SrCuNiP2 (I-4m2) was studied in r2SCAN, where its lattice constant a equals 4.044 angstrom, its c-axis lattice parameter equals 9.678 angstrom, its calculated density equals 5.704 g/cm3, its average nearest-neighbor distance equals 2.502 angstrom and its shortest interatomic distance equals 2.350 angstrom.

Within r2SCAN, Cd at the In position (Cd_In) in In2PdRh (P4/mmm) (1 in 16) is found to have a lattice constant a of 3.123 angstrom, a c-axis lattice parameter of 6.945 angstrom, a ⟨d⟩ from the doped site to its 14 NNs of 3.000 angstrom and a relative change in volume per atom of -0.144 %.

Fe at the Co position (Fe_Co) in CoRb2Se2 (Ibam) (1 in 6) was studied in HSE06 (remark: not the ground state), where its lattice constant a equals 7.238 angstrom, its unit-cell edge length b equals 13.74 angstrom, its c-axis lattice parameter equals 6.603 angstrom, its ⟨d⟩ from the doped site to its 4 NNs equals 2.535 angstrom and its relative change in volume per atom equals 0.308 %.

Cu at the Pt position (Cu_Pt) in PtIr3 (I4/mmm) (1 in 8) was studied in r2SCAN, where its lattice constant a equals 3.854 angstrom, its c-axis lattice parameter equals 7.735 angstrom, its ⟨d⟩ from the doped site to its 12 NNs equals 2.713 angstrom and its relative change in volume per atom equals -0.645 %.

Sb at the Ge position (Sb_Ge) (10-fold site) in ordered Hf0.25Ti0.75Ge0.5Si1.5 (C2) (1 in 6) was studied in r2SCAN, where its lattice constant a equals 4.940 angstrom, its unit-cell edge length b equals 8.482 angstrom, its c-axis lattice parameter equals 8.690 angstrom, its ⟨d⟩ from the doped site to its 10 NNs equals 2.805 angstrom and its relative change in volume per atom equals 1.412 %.

Within r2SCAN, Pb substituting for Cd in CdCN2 (R-3m) (1 in 13) is found to have a lattice constant a of 3.577 angstrom, a c-axis lattice parameter of 14.60 angstrom, a ⟨d⟩ from the doped site to its 6 NNs of 2.589 angstrom and a relative change in volume per atom of 2.007 %.

Within r2SCAN, ordered Hf0.75Ti0.25P (P3m1) is found to have a lattice constant a of 3.630 angstrom, a c-axis lattice parameter of 12.18 angstrom, a calculated density of 8.453 g/cm3, an average nearest-neighbor distance of 2.550 angstrom and a shortest interatomic distance of 2.453 angstrom.

Within r2SCAN, AlNiMoTa (F-43m) is found to have a lattice constant a of 6.166 angstrom, a calculated density of 10.27 g/cm3, an average nearest-neighbor distance of 2.670 angstrom and a shortest interatomic distance of 2.670 angstrom.

Within PBEsol, a (100) slab of ordered W0.75Mo0.25C (about 7 Å thick ({11-20} on the underlying hexagonal axes)) is found to have a lattice constant a of 5.015 angstrom, a unit-cell edge length b of 11.29 angstrom, an average nearest-neighbor distance of 2.108 angstrom and a vertical distance between the top and bottom atoms of 5.608 angstrom.

PtSn3S8 (P2/m) was studied in HSE06+D3, where its lattice constant a equals 5.931 angstrom, its unit-cell edge length b equals 3.619 angstrom, its c-axis lattice parameter equals 12.47 angstrom, its calculated density equals 5.010 g/cm3, its average nearest-neighbor distance equals 2.476 angstrom and its cell angle beta (conventional cell) equals 90.51 degrees.

Sb substituting for Ga in Heusler Co2MnGa (Fm-3m) (1 in 8) was studied in r2SCAN, where its lattice constant a equals 5.715 angstrom, its ⟨d⟩ from the doped site to its 8 NNs equals 2.515 angstrom and its relative change in volume per atom equals 1.985 %.

Cu at the Hf position (Cu_Hf) in cotunnite hafnium oxide (Pnma) (12.5% Cu) was studied in r2SCAN, where its lattice constant a equals 5.589 angstrom, its unit-cell edge length b equals 3.257 angstrom, its c-axis lattice parameter equals 6.522 angstrom, its ⟨d⟩ from the doped site to its 9 NNs equals 2.340 angstrom and its relative change in volume per atom equals -0.130 %.